{"formula": "CrPtPd6", "sg": "P4/mmm", "case": "Ga substituting for Pt, 1 in 4", "xc": "r²SCAN", "substitutional energy [eV]": -1.71}
{"formula": "PtNi2Cu5", "sg": "I4/mmm", "case": "(100) surface plane, 9.0 Å thick film", "xc": "LDA", "remark": "doubtful: it includes the strain energy of another functional's geometry", "surface formation energy [J/m2]": 2.57}
{"formula": "Al2O3", "sg": "Pm", "case": "V_{Al}^0 center (site 5 of 6), 30-site supercell", "xc": "HSE06", "calculated maximum gap around the Fermi energy [eV]": 4.091, "calculated highest occupied to lowest unoccupied eigenvalue gap [eV]": 1.232, "net spin magnetic moment per cell [μB]": 3, "highest spin moment of any atom [μB]": 0.750, "experiment": "undoped Al2O3 (sapphire, R-3c): band gap = 9.0 eV"}
{"formula": "Pt2Ni2Cu2Al9", "sg": "P-3m1", "xc": "PBEsol", "DOS within ~0.4 eV of EF [states/eV per atom]": 0.214}
{"formula": "MgIn3Ga2O8", "sg": "Imm2", "xc": "SevenNet-0 (machine-learned potential)", "Voigt–Reuss–Hill shear modulus [GPa]": 41.89, "E_VRH [GPa]": 114.0, "frequency of the highest optical mode at Γ in the computed cell [cm^-1]": 530.5, "E_mix (ref. MgGa5O8 and MgIn5O8, both F-43m) [meV/atom]": 27.15, "νH": 0.361, "longitudinal sound velocity vl (polycrystalline) [km s⁻¹]": 5.729}
{"formula": "Hf6TiC7", "sg": "R-3m", "case": "H_{i}^0 center, 42-site supercell", "xc": "HSE12", "DOS within ~0.4 eV of EF [states/eV per atom]": 0.092}
{"formula": "V4AuC3", "sg": "P63/mmc", "xc": "PBEsol", "DOS within ~0.4 eV of EF [states/eV per atom]": 0.554, "Voigt–Reuss–Hill shear modulus [GPa]": 126.5, "E_VRH [GPa]": 325.4, "second-order elastic constant C11 [GPa]": 470.9, "second-order elastic constant C12 [GPa]": 161.8, "second-order elastic constant C13 [GPa]": 148.3}
{"formula": "Ga2Al3N2P3", "sg": "P1", "case": "neutral Ga vacancy (next to 3 N and 1 P), 30-atom cell", "xc": "PBEsol", "remark": "doubtful", "net spin magnetic moment per cell [μB]": 0.405, "highest spin moment of any atom [μB]": 0.058}
{"formula": "TiO", "sg": "Pm", "case": "S substituting for O (site 1 of 9), 1 in 18", "xc": "mBEEF", "DOS within ~0.4 eV of EF [states/eV per atom]": 0.278}
{"formula": "Cu2CdSnS4", "sg": "Pmn21", "case": "Br substituting for S (site 1 of 3), 1 in 16", "xc": "r2SCAN+D3(BJ)", "substitutional energy [eV]": 0.73}
{"formula": "Y6BiSe5", "sg": "C2/m", "case": "(010) surface plane, 18.4 Å thick film", "xc": "LDA", "work function φ [eV]": 3.11}
{"formula": "Ac2NOCl", "sg": "P3m1", "case": "V_{Ac}^0 center (next to 1 N and 3 O), 30-site supercell", "xc": "r²SCAN", "remark": "doubtful: the moment doesn't fit the electron count, so bands are partly filled on this k-mesh", "net spin magnetic moment per cell [μB]": 2.75, "highest spin moment of any atom [μB]": 0.756}
{"formula": "NbV2C2", "sg": "R-3m", "xc": "HSE03", "DOS within ~0.2 eV of EF [states/eV per atom]": 0.394}
{"formula": "Pd3Ni2", "sg": "C2/c", "case": "(001) surface plane, 8.6 Å thick film", "xc": "r²SCAN", "average nearest-neighbour interatomic distance [angstrom]": 2.580, "distance between the top and bottom atomic planes of the slab [angstrom]": 6.667, "closest atom–atom distance [angstrom]": 2.554}
{"formula": "Rb2LiAsO4", "sg": "Cmc2_1", "case": "N_{O} center (site 3 of 3), 1/24 substitution", "xc": "r2SCAN+rVV10", "remark": "doubtful: the cell isn't fully relaxed", "substitutional energy [eV]": 4.96}
{"formula": "AgIn3", "sg": "P-6m2", "case": "(11-20) surface plane, 6.5 Å thick film", "xc": "HSE06", "calculated energy gap [eV]": 0.00}
{"formula": "Zn2SnSe4", "sg": "P-42m", "xc": "HSE06", "cell length a [angstrom]": 5.703, "c [angstrom]": 5.561, "calculated density [g/cm3]": 5.191, "average nearest-neighbour interatomic distance [angstrom]": 2.490, "mean nearest-neighbour (NN) distance of selenium for a coordination number of 3 [angstrom]": 2.503}
{"formula": "Zn8S3Te5", "sg": "Pm", "xc": "HSE06", "calculated maximum gap around the Fermi energy [eV]": 1.430, "calculated highest occupied to lowest unoccupied eigenvalue gap [eV]": 1.430}
{"formula": "LaNiO3", "sg": "C2/c", "case": "(010) surface plane, 8.2 Å thick film", "xc": "HSE06", "remark": "doubtful", "calculated energy gap [eV]": 0.35, "experiment": "bulk LaNiO3 (phase not stated): band gap = 0 eV (metallic, no gap)"}
{"formula": "CdHg4Se3Te2", "sg": "C2", "case": "Cl_{Se} center (site 1 of 3), 1/9 substitution", "xc": "HSE06", "remark": "doubtful: it includes the strain energy of another functional's geometry", "substitutional energy [eV]": 0.14}
{"formula": "Pt3Ni2CuAl6", "sg": "P2/m", "case": "Fe substituting for Ni, 1 in 4", "xc": "HSE06", "remark": "doubtful", "net spin magnetic moment per cell [μB]": 2.14}
{"formula": "Li2O", "sg": "Pnma", "case": "(001) surface, 11.7 Å film", "xc": "r²SCAN", "calculated minimum direct band gap [eV]": 3.110}
{"formula": "HgSe", "sg": "Pmmn", "case": "(100) surface plane, 6.5 Å thick film", "xc": "r²SCAN", "EA [eV]": 4.77}
{"formula": "Al5P3As2", "sg": "C2", "case": "V_{P}^0 center (site 2 of 2), 30-atom supercell, referenced to the pure elements", "xc": "HSE06", "E_f [eV]": 4.57}
{"formula": "CaAuAs", "sg": "P6_3mc", "xc": "r²SCAN", "remark": "doubtful", "cell volume per atom [Å^3/atom]": 22.4}
{"formula": "Fe7Co", "sg": "Fm-3m", "xc": "r²SCAN", "magnetization M [μB per atom]": 2.67}
{"formula": "Ba2Zn3In4Sn", "sg": "P-4m2", "case": "neutral In vacancy (site 1 of 3), 30-atom cell, from the pure elements", "xc": "HSE06", "remark": "doubtful: it includes the strain energy of another functional's geometry", "E_f [eV]": 1.30}
{"formula": "TiSe", "sg": "Cmme", "xc": "PBEsol+DMFT", "calculated energy gap [eV]": 0.00}
{"formula": "Pd2Ni3GeSi3", "sg": "Amm2", "case": "(010) surface plane, 5.4 Å thick film", "xc": "HSE06", "calculated energy gap [eV]": 0.00}
{"formula": "ScAl2N3", "sg": "P3m1", "case": "V_{N}^0 center (site 6 of 6), 48-atom supercell, referenced to the pure elements", "xc": "SevenNet-0 (machine-learned potential)", "E_f [eV]": 4.71}
{"formula": "SrAuBi", "sg": "F-43m", "xc": "PBEsol", "DOS within ~0.4 eV of EF [states/eV per atom]": 0.148}
{"formula": "Heusler Co2MnGa", "sg": "Fm-3m", "case": "Ti substituting for Ga, 1 in 8", "xc": "PBEsol", "DOS within ~0.4 eV of EF [states/eV per atom]": 0.648, "DOS spin polarization near EF [%]": 60.12, "net spin magnetic moment per cell [μB]": 33.15, "highest spin moment of any atom [μB]": 2.787}